the reaction Mo(PhEt)2* → Mo(cyclo[C(CHCH3)CHCHCHCHCH])(PhEt)* + H* on Mo(321) precovered with 5.4 CO per nm² (1.67 nm² cell, PhEt: ethylbenzene) was studied in r2SCAN+rVV10//rev-vdW-DF2 (remark: the same calculation in rev-vdW-DF2 missed its lab check on clean surfaces' barriers; the barrier may be too low, as DFT didn't follow the whole path), where its energy of the transition state relative to the gas-phase reactant equals -3.74 eV and its energy of the transition state less that on the clean surface, both relative to the gas equals 2.21 eV.

the reaction Ru(cymene)(chd)* → Ru(chd)* + cymene* on Ru(0001) precovered with 5.0 O per nm² (1.59 nm² cell, chd: 1,3-cyclohexadiene, cymene: p-cymene) was studied in optB88-vdW//rev-vdW-DF2 (remark: the same calculation in rev-vdW-DF2 missed its lab check on clean surfaces' barriers; any barrier to entering the layer is left out; DFT didn't follow the whole path), where its energy of the transition state relative to the gas-phase reactant equals -0.50 eV.

the reaction Pt(CH3)2(CO)2* → Pt(CH3)(CO)2* + CH3* on Si-terminated PtSi(011) (axes b < a < c) precovered with 2.5 H per nm² (1.58 nm² cell) was studied in r2SCAN+rVV10//rev-vdW-DF2 (remark: the same calculation in rev-vdW-DF2 missed its lab check on clean surfaces' barriers), where its energy of the transition state relative to the gas-phase reactant equals -1.49 eV and its energy of the transition state less that on the clean surface, both relative to the gas equals -0.11 eV.

AlCl3(ads) → AlCl2(ads) + Cl(ads) over Cl-precovered (5.9 per nm²) Al/Rh-terminated RhAl(110) (periodic surface cell of 1.01 square nanometres) was studied in optB88-vdW//rev-vdW-DF2 (remark: the same calculation in rev-vdW-DF2 missed its lab check on clean surfaces' barriers; the saddle has no imaginary mode on a rigid slab; the layer rearranges into a higher form than its reference, and a lower one may exist; any barrier to entering the layer is left out), where its energy of the transition state relative to the gas-phase reactant equals -0.62 eV.

MoOCl4* dissociation into MoCl4* and O* on Si-terminated Mo3Si(110) with 14.8 preadsorbed H atoms per nm² (periodic surface cell of 1.35 square nanometres) was studied in RPBE//rev-vdW-DF2 (remark: the saddle has no imaginary mode on a rigid slab; the layer rearranges into a higher form than its reference, and a lower one may exist; any barrier to entering the layer is left out; the saddle is mainly another motion than the bond's breaking), where its energy of the transition state relative to the gas-phase reactant equals -0.21 eV.

Within optB88-vdW//rev-vdW-DF2, HCOOH* → COOH* + H* on Cp-precovered Rh(111) (1.9 Cp/nm²) (periodic surface cell of 1.57 square nanometres) (remark: the same calculation in rev-vdW-DF2 missed its lab check on clean surfaces' barriers; any barrier to entering the layer is left out) is found to have an energy of the transition state relative to the gas-phase reactant of -0.26 eV.

Within RPBE//rev-vdW-DF2, the reaction Ir(EtCp)(cod)* → Ir(EtCp)* + cod* on Ir(111) precovered with 5.6 NH per nm² (1.61 nm² cell, cod: 1,5-cyclooctadiene) (remark: the layer has a lower arrangement that the search missed; the search may have missed a lower arrangement of the layer; the path may rise further; only an estimate, as no saddle converged; DFT didn't follow the whole path) is found to have an energy of the transition state relative to the gas-phase reactant of 2.82 eV.

Within optB88-vdW//rev-vdW-DF2, the SiHCl3* → SiCl3* + H* elementary reaction on Si-terminated MnP-type RhSi ((011) facet, axes b < a < c) with an F precoverage of 10.1 per nm² (periodic surface cell of 1.58 square nanometres) (remark: the same calculation in rev-vdW-DF2 missed its lab check on clean surfaces' barriers; the layer has a lower arrangement that the search missed; the surface itself rearranges; counts from the reactant's rearranged layer; the top may be too high, as its layer is in a higher form than the reactant's; may include a further rebuilding of the surface; any barrier to entering the layer is left out) is found to have an energy of the transition state relative to the gas-phase reactant of 0.19 eV.